Computed values

crystal & space group & functional & remark & result & observed \\
\hline
PmBr$_2$Cl & Cmcm, no. 63 & DFT-HSE06 & 4f levels left out & theoretical least direct gap 4.32 eV & - \\
CsPmMgTe3 & P21/m & DFT-HSE06 & 4f levels left out & theoretical least direct gap 2.30 eV; theoretical band gap with spin-orbit coupling 2.03 eV; theoretical least direct gap with spin-orbit coupling 2.03 eV & - \\
BiBaLiS$_3$ & P2$_1$/m, no. 11 & DFT-HSE06 & - & theoretical least direct gap 2.53 eV; theoretical band gap with spin-orbit coupling 1.87 eV; theoretical least direct gap with spin-orbit coupling 1.90 eV & - \\
AuAgCa$_2$Sb$_2$ & Pm, no. 6 & DFT-HSE06 & - & theoretical least direct gap 0.10 eV; theoretical band gap with spin-orbit coupling 0.00 eV & - \\
BTe & R-3m & DFT-HSE06 & - & theoretical least direct gap 3.29 eV; theoretical band gap with spin-orbit coupling 1.91 eV; theoretical least direct gap with spin-orbit coupling 3.11 eV & - \\
PdAg$_2$CaF$_6$ & C2/m, no. 12 & DFT-HSE06 & - & theoretical least direct gap 3.37 eV; theoretical band gap with spin-orbit coupling 3.33 eV & - \\
VNbGaO$_6$ & P4$_2$nm, no. 102 & DFT-HSE06 & - & theoretical least direct gap 3.04 eV & - \\
alpha-Li$_2$Te$_2$O$_5$ & - & r2SCAN+rVV10 & - & theoretical least direct gap 3.55 eV; theoretical band gap with spin-orbit coupling 3.53 eV & - \\
UTbPb$_2$S$_6$ & R3, no. 146 & DFT-HSE06 & 4f levels left out & theoretical least direct gap 2.36 eV & - \\
WO$_3$ & Cmcm, no. 63 & GW (G0W0@r2SCAN) & - & theoretical least direct gap 3.11 eV; quasiparticle weight at valence top 0.73; quasiparticle weight at conduction bottom 0.79; theoretical band gap with spin-orbit coupling 2.88 eV; theoretical least direct gap with spin-orbit coupling 3.09 eV & WO3 (P21/c): smallest direct gap 3.5 eV (direct optical gap, photoelectrochemical), band gap 2.8 eV (approximate) \\
NdDyS3 & Pnma & DFT-HSE06 & 4f levels left out & theoretical least direct gap 1.50 eV & - \\
Cu$_3$Er$_3$Sb$_4$ & I$\bar{4}$3d, no. 220 & DFT-HSE06 & 4f levels left out & theoretical least direct gap 0.73 eV; theoretical band gap with spin-orbit coupling 0.55 eV; theoretical least direct gap with spin-orbit coupling 0.65 eV & - \\
Rb$_5$PSe$_4$F$_2$ & Amm2, no. 38 & DFT-HSE06 & - & theoretical least direct gap 2.71 eV; theoretical band gap with spin-orbit coupling 2.69 eV & - \\
U$_2$CrRb$_2$S$_6$ & C2/m, no. 12 & DFT-HSE06 & - & theoretical least direct gap 1.53 eV & - \\
UPb$_2$TeO$_8$ & P2$_1$/c, no. 14 & DFT-HSE06 & - & theoretical least direct gap 3.49 eV; theoretical band gap with spin-orbit coupling 3.31 eV; theoretical least direct gap with spin-orbit coupling 3.31 eV & - \\
InTl$_2$RbBr$_4$ & P2/m, no. 10 & DFT-HSE06 & - & theoretical least direct gap 2.52 eV; theoretical band gap with spin-orbit coupling 2.35 eV; theoretical least direct gap with spin-orbit coupling 2.35 eV & - \\
GaAgS$_2$ & Pmn2$_1$, no. 31 & DFT-HSE06 & - & theoretical least direct gap 0.84 eV; theoretical band gap with spin-orbit coupling 0.73 eV; theoretical least direct gap with spin-orbit coupling 0.84 eV & GaAgS2 (chalcopyrite, I-42d): band gap 2.76 eV, band gap 2.63 eV (direct) \\
Zn$_3$As$_2$O$_6$ & Pbam, no. 55 & DFT-HSE06 & - & theoretical least direct gap 4.81 eV; theoretical band gap with spin-orbit coupling 4.80 eV & - \\
Sr$_6$InCrB$_6$O$_{18}$ & R$\bar{3}$, no. 148 & DFT-HSE06 & - & theoretical least direct gap 5.46 eV & - \\
Bi$_4$O$_5$I$_2$ & P2$_1$, no. 4 & DFT-HSE06 & - & theoretical least direct gap 3.33 eV; theoretical band gap with spin-orbit coupling 2.62 eV; theoretical least direct gap with spin-orbit coupling 2.69 eV & optical gap 2.18 eV (monoclinic, previously reported value) \\
CdPb$_2$O$_2$ICl & Cm, no. 8 & DFT-HSE06 & - & theoretical least direct gap 3.18 eV; theoretical band gap with spin-orbit coupling 2.64 eV; theoretical least direct gap with spin-orbit coupling 2.82 eV & - \\
C9H23N3Si & P-1 & DFT-HSE06 & - & theoretical least direct gap 5.50 eV; theoretical band gap with spin-orbit coupling 5.35 eV & - \\
RuAlSr$_2$O$_6$ & R$\bar{3}$m, no. 166 & DFT-HSE06 & - & theoretical least direct gap 2.56 eV & - \\
Rb2AuI5 & I4mm & DFT-HSE06 & - & theoretical least direct gap 0.92 eV; theoretical band gap with spin-orbit coupling 0.73 eV; theoretical least direct gap with spin-orbit coupling 0.83 eV & - \\
C$_{32}$H$_{20}$Cl$_4$Cu$_2$N$_2$O$_8$ & C2/m, no. 12 & DFT-HSE06 & - & theoretical least direct gap 3.90 eV & - \\
C$_9$H$_{14}$Br$_4$ & P$\bar{1}$, no. 2 & r2SCAN+rVV10 & - & theoretical least direct gap 3.64 eV & - \\
MgSn$_2$O$_{10}$P$_2$ & Fdd2, no. 43 & DFT-HSE06 & - & theoretical least direct gap 4.78 eV; theoretical band gap with spin-orbit coupling 4.78 eV; theoretical least direct gap with spin-orbit coupling 4.78 eV & - \\
BaInF5 & C2/c & DFT-r2SCAN & - & theoretical least direct gap 6.00 eV & - \\
CoNi$_2$NaO$_6$ & C2/m, no. 12 & r2SCAN+U & - & theoretical least direct gap 1.90 eV & - \\
C$_5$H$_5$AlBr$_3$N & P2$_1$/c, no. 14 & DFT-HSE06 & - & theoretical least direct gap 4.72 eV; theoretical band gap with spin-orbit coupling 4.66 eV & - \\
KCa2(HPO4)(H2PO4)3·2H2O & P1 & DFT-HSE06 & - & theoretical least direct gap 7.27 eV; theoretical band gap with spin-orbit coupling 7.22 eV & - \\
Sr$_4$SeS$_3$ & P4/mmm, no. 123 & DFT-HSE06 & - & theoretical least direct gap 3.26 eV; theoretical band gap with spin-orbit coupling 3.15 eV; theoretical least direct gap with spin-orbit coupling 3.15 eV & - \\